{"formula": "solid CdF2", "sg": "Fm-3m", "case": "etch reaction CdF2(s) + 2 HI(g) → CdI2(g) + 2 HF(g)", "xc": "RPBE//r²SCAN+rVV10", "remark": "only r2SCAN+rVV10 has a lab check's verdict", "overall reaction energy per atom removed [eV]": -0.82}
{"formula": "surface-fluorinated monoclinic HfO2(-111) (F coverage: 18.3 atoms/nm²)", "case": "reaction Hf* + 4 F* + 2 HNMe2(g) → Hf vacancy + HfF2(NMe2)2(g) + 2 HF(g) at a top Hf atom (originally bonded to 6 F; already out on the surface, 6.3 Å from its lattice site), rebuilt surface, 1.31 nm² simulation cell", "xc": "ωB97M-V//r²SCAN+rVV10", "remark": "r2SCAN+rVV10 missed its lab check on which materials etch; the surface has many rebuilt forms, and lower ones may exist; the surface is metastable, as it has a lower form", "overall reaction energy per atom removed [eV]": 4.84}
{"formula": "CrF3(01-12) at its fivefold site", "case": "reaction Cr* + 3 F* + 2 Ga(NMe2)3(g) → Cr vacancy + CrF(NMe2)2(g) + 2 GaF(NMe2)2(g) at a top Cr atom (originally bonded to 5 F), 1.27 nm² cell", "xc": "r²SCAN+rVV10", "remark": "this method missed its lab check on which materials etch; includes a rearrangement of the surface", "overall reaction energy per atom removed [eV]": 5.66}
{"formula": "(01-12) GaF3 at the fivefold site", "case": "reaction Ga* + 3 F* + 2 Htfac(g) → Ga vacancy + GaF(tfac)2(g) + 2 HF(g) (tfac = trifluoroacetylacetonate) at a top Ga atom (originally bonded to 5 F), surface area of 2.01 nm² per cell", "xc": "RPBE//r²SCAN+rVV10", "remark": "r2SCAN+rVV10 missed its lab check on which materials etch", "overall reaction energy per atom removed [eV]": 1.91}